Computed values

monoclinic BaNi2Ga2 [P2_1/c] | r2SCAN meta-GGA | Drude plasma energy ħΩ_p 2.16 eV | RMS Fermi velocity 2.62 ×10⁵ m/s | λ × ρ_0 30.1 ×10⁻¹⁶ Ω m² | minimum plasma frequency 1.70 eV | max. plasma freq. 2.55 eV | resistivity × MFP along the best axis 23.6 ×10⁻¹⁶ Ω m²
orthorhombic La2Rh3Al5 [Ibam] | r2SCAN meta-GGA | Drude plasma energy ħΩ_p 2.34 eV | RMS Fermi velocity 2.65 ×10⁵ m/s | λ × ρ_0 26.0 ×10⁻¹⁶ Ω m² | minimum plasma frequency 1.97 eV | max. plasma freq. 2.55 eV | resistivity × MFP along the best axis 21.7 ×10⁻¹⁶ Ω m²
hexagonal Pd6Sn2As [P-62m] | r2SCAN meta-GGA | Drude plasma energy ħΩ_p 4.22 eV | RMS Fermi velocity 7.57 ×10⁵ m/s | λ × ρ_0 21.9 ×10⁻¹⁶ Ω m² | minimum plasma frequency 4.12 eV | max. plasma freq. 4.26 eV | resistivity × MFP along the best axis 21.1 ×10⁻¹⁶ Ω m²
tetragonal Sr2Ni3ZnGe4 [P-4m2] | r2SCAN meta-GGA | Drude plasma energy ħΩ_p 4.68 eV | RMS Fermi velocity 5.64 ×10⁵ m/s | λ × ρ_0 13.2 ×10⁻¹⁶ Ω m² | minimum plasma frequency 3.52 eV | max. plasma freq. 5.16 eV | resistivity × MFP along the best axis 10.9 ×10⁻¹⁶ Ω m²
Ca8NiZn2 [C2/m] | r2SCAN meta-GGA | Drude plasma energy ħΩ_p 2.78 eV | RMS Fermi velocity 3.68 ×10⁵ m/s | λ × ρ_0 25.6 ×10⁻¹⁶ Ω m² | minimum plasma frequency 2.48 eV | max. plasma freq. 3.02 eV | resistivity × MFP along the best axis 23.2 ×10⁻¹⁶ Ω m²
Ba4PdSI2 [P2/m] | r2SCAN+rVV10 | Drude plasma energy ħΩ_p 1.59 eV | RMS Fermi velocity 2.75 ×10⁵ m/s | λ × ρ_0 58.3 ×10⁻¹⁶ Ω m² | minimum plasma frequency 0.95 eV | max. plasma freq. 2.25 eV | resistivity × MFP along the best axis 31.7 ×10⁻¹⁶ Ω m²
NbNi4Ru [F-43m] | r2SCAN meta-GGA | Drude plasma energy ħΩ_p 3.57 eV | RMS Fermi velocity 2.29 ×10⁵ m/s | λ × ρ_0 9.97 ×10⁻¹⁶ Ω m² | spin polarisation of the current 20 %
monoclinic ScHf2TiN4 [P2/m] | r2SCAN meta-GGA | Drude plasma energy ħΩ_p 5.09 eV | RMS Fermi velocity 5.98 ×10⁵ m/s | λ × ρ_0 12.4 ×10⁻¹⁶ Ω m² | minimum plasma frequency 4.29 eV | max. plasma freq. 5.60 eV | resistivity × MFP along the best axis 11.1 ×10⁻¹⁶ Ω m²